r2SCAN+U gives CaFeGaO4 (Cmcm) (at 600 K) a median mean free path of heat-carrying phonons of 16 nm, a median group velocity of heat-carrying phonons of 3.4 km s⁻¹ and a τ_median of heat-conducting phonons of 4.1 ps.
r2SCAN+U predicts that BiMnIrO6 (P42nm) (at 300 K) has a median mean free path of heat-carrying phonons of 13 nm, a median group velocity of heat-carrying phonons of 2.3 km s⁻¹ and a τ_median of heat-conducting phonons of 5.8 ps.
r2SCAN+rVV10 predicts that KAuS (Cmcm) (at 300 K) has a median mean free path of heat-carrying phonons of 8.7 nm, a median group velocity of heat-carrying phonons of 1.5 km s⁻¹ and a τ_median of heat-conducting phonons of 5.7 ps.
DFT (r2SCAN) gives BaTiTeO6 (P312) (at 600 K) a median mean free path of heat-carrying phonons of 10 nm, a median group velocity of heat-carrying phonons of 2.8 km s⁻¹ and a τ_median of heat-conducting phonons of 4.2 ps.
r2SCAN+rVV10 predicts that Ba12 Fe1 S20 Si3 (Pm) (at a temperature of 600 K) has a median mean free path of heat-carrying phonons of 16 nm, a median group velocity of heat-carrying phonons of 2.2 km s⁻¹ and a τ_median of heat-conducting phonons of 6.6 ps.
r2SCAN+rVV10 predicts that Al2 S1 Se2 (I41md) (at a temperature of 300 K) has a median mean free path of heat-carrying phonons of 75 nm, a median group velocity of heat-carrying phonons of 2.4 km s⁻¹ and a τ_median of heat-conducting phonons of 30 ps.
DFT (r2SCAN) gives gittinsite (CaZrSi2O7) (at a temperature of 600 K) a median mean free path of heat-carrying phonons of 2.0 nm, a median group velocity of heat-carrying phonons of 3.2 km s⁻¹ and a τ_median of heat-conducting phonons of 0.66 ps.
DFT (r2SCAN) gives S1 Sb3 Zr5 (P63/mcm) (at a temperature of 600 K) a median mean free path of heat-carrying phonons of 6.9 nm, a median group velocity of heat-carrying phonons of 2.2 km s⁻¹ and a τ_median of heat-conducting phonons of 3.3 ps.
r2SCAN+U predicts that Mn2 O4 Si1 (Pnma) (at a temperature of 300 K) has a median mean free path of heat-carrying phonons of 23 nm, a median group velocity of heat-carrying phonons of 3.3 km s⁻¹ and a τ_median of heat-conducting phonons of 6.1 ps.
DFT (r2SCAN) gives Nb2O3 (C2/c) (at 600 K) a median mean free path of heat-carrying phonons of 32 nm, a median group velocity of heat-carrying phonons of 3.8 km s⁻¹ and a τ_median of heat-conducting phonons of 7.1 ps.
DFT (r2SCAN) predicts that Ca1 Mg3 O12 Si4 (C2) (at a temperature of 600 K) has a median mean free path of heat-carrying phonons of 7.5 nm, a median group velocity of heat-carrying phonons of 4.1 km s⁻¹ and a τ_median of heat-conducting phonons of 2.0 ps.
r2SCAN+rVV10 predicts that As3 Ba2 Ta1 (Cmcm) (at a temperature of 300 K) has a median mean free path of heat-carrying phonons of 17 nm, a median group velocity of heat-carrying phonons of 1.8 km s⁻¹ and a τ_median of heat-conducting phonons of 9.9 ps.
r2SCAN+U gives Ca1 O9 V4 (P4/n) (at a temperature of 300 K) a median mean free path of heat-carrying phonons of 45 nm, a median group velocity of heat-carrying phonons of 3.3 km s⁻¹ and a τ_median of heat-conducting phonons of 11 ps.
r2SCAN+U predicts that Ba3 Mn2 O8 (R-3m) (at a temperature of 300 K) has a median mean free path of heat-carrying phonons of 2.8 nm, a median group velocity of heat-carrying phonons of 2.0 km s⁻¹ and a τ_median of heat-conducting phonons of 1.4 ps.
DFT (r2SCAN) gives O4 Sn1 Zr1 (Cmmm) (at a temperature of 600 K) a median mean free path of heat-carrying phonons of 25 nm, a median group velocity of heat-carrying phonons of 4.0 km s⁻¹ and a τ_median of heat-conducting phonons of 6.0 ps.
r2SCAN+U gives Al1 Co2 O4 (Imma) (at a temperature of 600 K) a median mean free path of heat-carrying phonons of 48 nm, a median group velocity of heat-carrying phonons of 4.3 km s⁻¹ and a τ_median of heat-conducting phonons of 10 ps.
DFT (r2SCAN) predicts that Ag1 Ba1 S3 Y1 (Cmcm) (at a temperature of 300 K) has a median mean free path of heat-carrying phonons of 14 nm, a median group velocity of heat-carrying phonons of 2.2 km s⁻¹ and a τ_median of heat-conducting phonons of 7.9 ps.
r2SCAN+U+rVV10 predicts that Cr2 O5 (Pmmn) (at a temperature of 600 K) has a median mean free path of heat-carrying phonons of 5.6 nm, a median group velocity of heat-carrying phonons of 3.0 km s⁻¹ and a τ_median of heat-conducting phonons of 2.0 ps.
r2SCAN+rVV10 predicts that Ca2 Se4 Sn1 Sr1 (P2/m) (at a temperature of 300 K) has a median mean free path of heat-carrying phonons of 12 nm, a median group velocity of heat-carrying phonons of 2.1 km s⁻¹ and a τ_median of heat-conducting phonons of 5.0 ps.
DFT (r2SCAN) predicts that N2 Se1 Zr2 (P63/mmc) (at a temperature of 600 K) has a median mean free path of heat-carrying phonons of 20 nm, a median group velocity of heat-carrying phonons of 3.1 km s⁻¹ and a τ_median of heat-conducting phonons of 5.9 ps.
r2SCAN+rVV10 predicts that cubic AlSb (at a temperature of 300 K) has a median mean free path of heat-carrying phonons of 320 nm, a median group velocity of heat-carrying phonons of 2.5 km s⁻¹ and a τ_median of heat-conducting phonons of 110 ps.
DFT (r2SCAN) predicts that Ag2 Ge1 Mg1 S4 (Pmn21) (at a temperature of 300 K) has a median mean free path of heat-carrying phonons of 30 nm, a median group velocity of heat-carrying phonons of 1.8 km s⁻¹ and a τ_median of heat-conducting phonons of 14 ps.
DFT (r2SCAN) predicts that Ba11In6O3 (I4/mcm) (at 300 K) has a median mean free path of heat-carrying phonons of 17 nm, a median group velocity of heat-carrying phonons of 1.7 km s⁻¹ and a τ_median of heat-conducting phonons of 10 ps.
DFT (r2SCAN) gives Ag1 Ba2 Na1 O4 (P4/mmm) (at a temperature of 300 K) a median mean free path of heat-carrying phonons of 17 nm, a median group velocity of heat-carrying phonons of 2.5 km s⁻¹ and a τ_median of heat-conducting phonons of 6.9 ps.
DFT (r2SCAN) predicts that Ca1 Cs4 F12 Mg3 (R-3m) (at a temperature of 300 K) has a median mean free path of heat-carrying phonons of 24 nm, a median group velocity of heat-carrying phonons of 2.2 km s⁻¹ and a τ_median of heat-conducting phonons of 9.6 ps.
DFT (r2SCAN) gives B2 IrAl (at a temperature of 300 K) a median mean free path of heat-carrying phonons of 86 nm, a median group velocity of heat-carrying phonons of 1.9 km s⁻¹ and a τ_median of heat-conducting phonons of 29 ps.
DFT (r2SCAN) predicts that Ca1 O6 Pt1 Sr2 (P21/c) (at a temperature of 600 K) has a median mean free path of heat-carrying phonons of 11 nm, a median group velocity of heat-carrying phonons of 2.7 km s⁻¹ and a τ_median of heat-conducting phonons of 4.0 ps.
DFT (r2SCAN) gives β-Ge3N4 (P63/m) (at 600 K) a median mean free path of heat-carrying phonons of 36 nm, a median group velocity of heat-carrying phonons of 3.6 km s⁻¹ and a τ_median of heat-conducting phonons of 9.6 ps.
DFT (r2SCAN) predicts that Pd(SeO3)2 (P21/c) (at 300 K) has a median mean free path of heat-carrying phonons of 85 nm, a median group velocity of heat-carrying phonons of 2.7 km s⁻¹ and a τ_median of heat-conducting phonons of 27 ps.
DFT (r2SCAN) predicts that As2 Ca2 Mg2 O1 (I4/mmm) (at a temperature of 600 K) has a median mean free path of heat-carrying phonons of 12 nm, a median group velocity of heat-carrying phonons of 3.3 km s⁻¹ and a τ_median of heat-conducting phonons of 3.5 ps.
r2SCAN+rVV10 gives rhombohedral Bi (R-3m) (at 300 K) a median mean free path of heat-carrying phonons of 23 nm, a median group velocity of heat-carrying phonons of 1.2 km s⁻¹ and a τ_median of heat-conducting phonons of 19 ps.
r2SCAN+U gives Ga2 O7 V2 (C2/c) (at a temperature of 300 K) a median mean free path of heat-carrying phonons of 15 nm, a median group velocity of heat-carrying phonons of 3.0 km s⁻¹ and a τ_median of heat-conducting phonons of 4.6 ps.